## CuAl2 (I4/mcm), free-standing 1.35 nm diameter [001] nanowire, 48 atoms per repeat, as Al32Cu16
r²SCAN results
share of the bulk's bonds lost in the ideal cut (bonds of up to 3.06 Å): 17 %
share of undercoordinated atoms in the ideal cut: 58 %

## amorphous InGaZnO_x (In/Ga/Zn molar ratio 2/1/1), In atom (bonded to 6 O; 3.95 Å from the defect) at an O vacancy (charge 0; the missing O was bonded to 2 Ga and 1 Zn; nearest metals Zn at 1.5 Å, Ga at 1.6 Å, Ga at 2.3 Å, Ga at 2.5 Å and Ga at 3.4 Å)
LAK on r2SCAN geometries results
remark: such values missed their lab check, which had only other elements; a learned potential made the glass
quadrupole coupling C_Q of ¹¹⁵In: 298 MHz

## an isolated pair of neutral Pd and W atoms, lowest electronic state found, spin-unrestricted
scalar-relativistic CCSD(T) results
remark: unlike r2SCAN's
net number of unpaired spins (1.6 Å apart): 2

## single oxygen vacancy with an added NH unit near the amorphous SiO2/amorphous InGaZnO4 heterointerface, z = 1.2 Å into amorphous InGaZnO4, with z = 0 at interface 2
HSE results
remark: one site in one model; includes a wider rearrangement of the stack; a lower structure may be missing; not checked against measurements
passivation reaction energy (negative if exothermic) exchanging atoms with N2 molecules and H2 molecules (Fermi level at mid-gap of amorphous InGaZnO4): 0.48 eV
passivation reaction energy (negative if exothermic) from NH3, releasing H2 (Fermi level at mid-gap of amorphous InGaZnO4): 1.59 eV

## hydroxylated m-HfO2(-111) with 2.3 terminal and 2.3 bridging OH groups per nm², band of the O-H stretch of OH bonded to Hf (one mode per cell) at the reacting site before the step O-H* + HfBr4 → O-HfBr3* + HBr, slab model with a cell area of 1.3 nm²
rev-vdW-DF2 results
remark: not checked against measurements
infrared intensity (per cell, field normal to the surface): 12 km/mol

## surface reaction SiF4* → SiF3* + F* on the Si-terminated IrSi(011) surface (axes b < a < c)
rev-vdW-DF2 results
Si-F distance in the transition state (breaking bond): 1.70 Å
magnitude of the transition state's imaginary frequency (rigid slab): 121 cm-1
net Bader charge on the adsorbate in the transition state: -0.34 e
zero-point correction to the forward barrier: -0.03 eV

## ZrO2(-111) (monoclinic, clean surface), O atom (bonded to C, and to Zr of the surface) of intact adsorbed acetic acid, adsorbate coverage of 0.75 per nm²
PBEsol ΔSCF on r2SCAN+rVV10 geometries results
remark: not checked against measurements; at best metastable, as a reacted form is lower
core-level O 1s binding-energy shift (relative to O bonded to C in gaseous AcOH): -1.83 eV

## pristine Ru(0001) compared to a-SiO2 with a surface OH density of 4.1 per nm², initial uptake of (ethylcyclopentadienyl)(pyrrolyl)ruthenium after the inhibitor acetic acid (100 Pa; a full layer wherever it stays), partial pressure of the precursor: 10 Pa
transition-state theory on optB88-vdW//r2SCAN+rVV10 (no better than guessing on published processes) results
remark: r2SCAN+rVV10 missed its lab check on sticking probabilities; first steps on ideal surfaces, not a film's selectivity; one patch of a glass that a learned potential made; the slab has a lower form; this approach missed its lab check on selectivity; uptake on Ru(0001) is rough; uptake on SiO2 is rough
log10 of the uptake rate on Ru(0001) over that on SiO2 (150 °C): -44.3

## 4H-SiC, Tc substituting for Si (Tc_Si), Si(k) site, total magnetization 2 μ_B (q = +1) and 1 μ_B (q = 0)
r²SCAN results
remark: such energies were too low in their lab check
vertical emission energy if radiative (electron capture at charge +1): 0.98 eV
vertical photoionization energy (electron release from charge 0): 1.46 eV
vertical emission energy if radiative (hole capture at charge 0): 1.14 eV
vertical photoionization energy (hole release from charge +1): 1.62 eV

## gas-phase DI channel e⁻ + RuBr(CO)3 → 2e⁻ + Ru(CO)3⁺ + Br
r2SCAN-D4//ωB97X-D3(BJ) results
remark: not checked against measurements
thermochemical threshold energy at 0 K: 10.72 eV

## organosilicate glass (SiCOH) with CH2 as a quarter of its bridges (modelled as Si32C16O48H32), reaction Si-C + NH3 → Si-NH2 + H-C of one molecule with one Si-C bond, at one 1.88 Å bond picked for a low transition state, with the attacked Si bonded to 1 O and 3 C, and the leaving C to 2 H and 2 Si at angles of 103°, 112° and 120° to the bond
rev-vdW-DF2 on r2SCAN+rVV10 geometries results
remark: not checked against measurements; the glass is a bond-switching model
energy of the molecule beside the bond before it reacts (relative to the free gas and the empty glass): 0.78 eV

## α-cristobalite SiO2(101) with 4.9 single silanols per nm², band of the O-H stretch of weakly hydrogen-bonded OH bonded to Si (2 modes per cell) at the reacting site before the step Mo(CO)6 → Mo(CO)5* + CO, 1.6 nm² cell
GGA-PBEsol results
remark: not checked against measurements
infrared intensity (per cell, field normal to the surface): 27 km/mol